Simulation summary

CuBC4N4 (No. 215), substitutional Ru impurity at the Cu site (Ru(Cu)), 1 out of 4
functional: PBEsol+DMFT
largest screened d-shell local moment in the paramagnetic phase: 2.518 Bohr magnetons
largest equal-time local magnetic moment of any d shell: 2.663 Bohr magnetons

MnLiO2 (No. 70), substitutional Zn impurity at the Li site (Zn(Li)), 1 out of 8
functional: PBEsol+DMFT
largest screened d-shell local moment in the paramagnetic phase: 4.789 Bohr magnetons
largest equal-time local magnetic moment of any d shell: 4.809 Bohr magnetons

Co2Se3 (No. 167)
functional: PBEsol+DMFT
largest screened d-shell local moment in the paramagnetic phase: 0.134 Bohr magnetons
largest equal-time local magnetic moment of any d shell: 1.362 Bohr magnetons
quasiparticle mass enhancement: 1.303

Zr5MoRh4 (P4/mmm), (110) surface, 4.7 Å film
functional: PBEsol+DMFT
largest screened d-shell local moment in the paramagnetic phase: 0.321 Bohr magnetons
largest equal-time local magnetic moment of any d shell: 1.826 Bohr magnetons
quasiparticle mass enhancement: 1.094